Computed values

bare wurtzite ZnO(10-10), O atom (in ClMoO2; bonded to Mo) of reacted MoO2Cl2 (split into ClMoO2 (on O and Zn) and Cl (on Zn)), coverage 0.75 per nm² by r2SCAN on r2SCAN+rVV10 geometries (remark: other products may be lower) → ground-state Bader charge of O -0.74 e, final-state Bader charge of O, including the core-hole charge -0.49 e, core-hole-induced increase in the adsorbate's Bader electron count (overestimates CT) 0.50
(10-10) surface of AlN with one OH group bound to each outermost aluminum atom and one hydrogen atom to each outermost nitrogen atom, surface O atom (bonded to 2 H and Al; donating an H bond to Br, donating an H bond to O; 0.1 Å above the adsorbate-free surface's top heavy atom) beside reacted HBr (split into Br (with no bond to the surface) and H (on O)), surface coverage 1.08 nm⁻² by r2SCAN on r2SCAN+rVV10 geometries (remark: the surface is metastable, as it has a lower form; other products may be lower) → ground-state Bader charge of O -1.47 e, final-state Bader charge of O, including the core-hole charge -0.89 e
Si<sub>0.5</sub>Ge<sub>0.5</sub>(100) slab with one Si-bound OH and one Ge-bound H per dimer, alternating between the two sides of the row, surface O atom (bonded to Si; accepting an H bond from N; 0.1 Å above the adsorbate-free surface's top heavy atom) beside reacted Sn(NMe2)4 (turned into C8H26N4Sn (with H2 from the slab, on Ge)), surface coverage 0.82 nm⁻² by r2SCAN on r2SCAN+rVV10 geometries (remark: one random arrangement of the alloy; other products may be lower) → ground-state Bader charge of O -1.50 e, final-state Bader charge of O, including the core-hole charge -0.89 e
amorphous SiO2 with 4.1 OH per nm², surface O atom (bonded to Si, and to Si of the adsorbate; 0.4 Å below the adsorbate-free surface's top heavy atom) beside the adsorbed product of the step O-SiMe(OMe)2* + H2O → O-SiMe(OH)(OMe)* + MeOH (earlier: SiMe(OMe)3 binds at O-H and loses OMe as MeOH), coverage 0.69 per nm² by r2SCAN on r2SCAN+rVV10 geometries (remark: one small patch, and a learned potential made the glass; the surface is metastable, as it has a lower form; the product may have lower forms) → ground-state Bader charge of O -1.62 e, final-state Bader charge of O, including the core-hole charge -0.90 e